Simulation summary

Calculations on Na2TiO3 in No. 14 (gap: G0W0, wavelength: 278, thickness: 500) with r2SCAN+rVV10 with independent particles and G0W0's gap, at 278 nm yield a refractive index at 278 nm (for photon energies below the direct gap) of 1.86 and a birefringence at 278 nm (if below the direct band gap) of 0.133.